Calculations on tetragonal MgBeSe2 (I-42d) with PBEsol yield a bulk modulus of 62 GPa.
With PBEsol, we obtain for the tetragonal Fe2IrAl3 (110) surface (P4/mmm) (8.2 Å thick film) a surface energy per unit area of 2.32 J m⁻².
With HSE06, we obtain for iridium incorporated on the molybdenum sublattice (site 1 of 2) in β′-molybdenum trioxide (1/8 substitution) (remark: doubtful) an energy of substitution of 6.92 eV.
With PBEsol, we obtain for the orthorhombic MnNiGe (001) surface (Pnma) (14.0 Å thick film) an average nearest-neighbor distance of 2.365 Å, a geometric slab thickness excluding atomic radii of 12.66 Å and a closest atom–atom distance of 2.275 Å.
With r2SCAN, we obtain for the rhombohedral TaNb6Co6 (10-11) surface (R-3m) (4.2 Å thick film) a density of electronic states g(E) within roughly 0.2 eV on either side of the Fermi level of 0.776 states/eV per atom, a spin polarization around the Fermi energy of -11.28 % and a largest local spin magnetic moment μ_spin of 1.701 μ_B.
With rev-vdW-DF2, we obtain for the orthorhombic Y2S2Se (100) surface (Immm) (12.0 Å thick film) (remark: doubtful: it includes the strain energy of another functional's geometry) a surface energy per unit area of 1.06 J m⁻².
Calculations on a neutral vacancy on the tin sublattice (8-fold site) in shandite-type Co3Sn2S2 (28-atom simulation cell) with PBEsol yield a density of electronic states g(E) within roughly 0.4 eV on either side of the Fermi level of 0.548 states/eV per atom, a total spin magnetic moment of the cell of 0.002 μ_B and a largest local spin magnetic moment μ_spin of 0.000 μ_B.
Calculations on S substituting for O (5-fold site) in Fr2TlTaO4 (Imm2) (25% S) with HSE06 yield a computed largest gap near EF of 4.065 eV and a computed gap between the highest occupied and lowest unoccupied levels of 4.065 eV.
With PBEsol, we obtain for a neutral indium interstitial in monoclinic SrMg6In6 (C2/m) (relative to the pure elements, supercell of 26 atoms) (remark: doubtful) a formation enthalpy of 0.78 eV.
Calculations on tetragonal TaNi4Al5 (P4/mmm) with r²SCAN+rVV10 (remark: doubtful: it includes the strain energy of another functional's geometry) yield an enthalpy of formation of -0.60 eV per atom.
Calculations on the (001) surface of CaRuO3 (Pnma) (10.6 Å film) with MACE-MPA-0 (machine-learned potential) yield a surface energy per unit area of 1.17 J m⁻².
Calculations on neutral antisite tin on the bismuth sublattice in trigonal InSnBi (P3m1) (27-atom simulation cell) with optB86b-vdW yield a density of electronic states g(E) within roughly 0.4 eV on either side of the Fermi level of 0.546 states/eV per atom.
With r²SCAN+rVV10, we obtain for the (110) surface of Cd2SnO4 (Pbam) (9.7 Å film) a surface energy per unit area of 1.52 J m⁻².
With r2SCAN, we obtain for Zr substituting for V (site 1 of 2) in monoclinic InVO4 (C2/m) (1 in 4) (remark: doubtful: it relaxed to a cell whose proportions differ from the given one's by over 8%) a total spin magnetic moment of the cell of 1 μ_B and a largest local spin magnetic moment μ_spin of 0.454 μ_B.
With r²SCAN+rVV10, we obtain for a neutral vacancy on the bismuth sublattice in cubic potassium bismuthide (Fm-3m) (32-atom simulation cell) a total spin magnetic moment of the cell of 1 μ_B and a largest local spin magnetic moment μ_spin of 0.031 μ_B.
With HSE06, we obtain for a slab model of the (010) surface of Rb2AgNbS4 (approximately 14 Å thick, with O on the outermost S sites) a computed electronic band gap of 3.10 eV.
Calculations on tellurium incorporated on the chlorine sublattice in orthorhombic Ag2ClF2 (Fddd) (1/6 substitution) with PBEsol yield a density of electronic states g(E) within roughly 0.4 eV on either side of the Fermi level of 0.480 states/eV per atom.
With PBEsol, we obtain for a neutral vacancy on the nickel sublattice (site 4 of 5) in tetragonal VNi14Si (P4/mmm) (relative to the pure elements, supercell of 32 atoms) a formation enthalpy of 1.49 eV.
With HISS, we obtain for a 2D sheet of rhombohedral InGaSTe (R3m) (1-layer-thick film) a CBM effective mass of 0.20 m0.
Calculations on the (110) surface of HfZr4Ag (P4/mmm) (6.6 Å film) with r2SCAN yield a density of electronic states g(E) within roughly 0.2 eV on either side of the Fermi level of 1.449 states/eV per atom.
Calculations on rhenium incorporated on the titanium sublattice in 1T-titanium diselenide (doped with 11.1% rhenium) with rVV10 (remark: doubtful) yield a total spin magnetic moment of the cell of 0.965 μ_B and a largest local spin magnetic moment μ_spin of 0.566 μ_B.
With HSE06, we obtain for triclinic CuAg3Pb2Te6 (P1) a density of electronic states g(E) within roughly 0.4 eV on either side of the Fermi level of 0.257 states/eV per atom.
With PBEsol, we obtain for neutral antisite gallium on the nitrogen sublattice (site 1 of 2) in rhombohedral Hf5Ga2N3 (R-3m) (40-atom simulation cell) a density of electronic states g(E) within roughly 0.4 eV on either side of the Fermi level of 0.365 states/eV per atom.
With PBEsol, we obtain for the tetragonal Cr2Rh3 (101) surface (I4/mmm) (7.8 Å thick film) (remark: doubtful) a magnetic moment per atom of 0.21 μ_B/atom.